Formula, Symmetry, Theory, Log ionic conductivity of H (or its upper limit) at 600 K with 2% of its sites empty [log₁₀ of S/cm]
NaCaHoH6, P-6, "PET-OMat corrected by r²SCAN, by classical dynamics", -1.16